Computed values

Zr3TaO3NS4 (C2/m, no. 12) / r2SCAN / atomic volume 17 Å³ per atom